clean alpha-phase Al2O3(1-102) substrate after ZrCl4 adsorption, molecular adsorption, coverage 0.82 nm⁻² by r2SCAN+rVV10 => Q_Bader(adsorbate), net -0.30 e, adsorbate-induced shift of the vacuum level 0.96 eV
AlN(10-10), with one NH2 on each top Al and one H on each top N, B atom (bonded to 3 Cl, and to N of the surface) of intact adsorbed BCl3, coverage 1.08 per nm² by r2SCAN ΔSCF on r2SCAN+rVV10 geometries (remark: its lab check passed, but had no case like this) => B 1s BE (vs. E_vac of the adsorbate-free surface, one-point calibration to experiment) 196.74 eV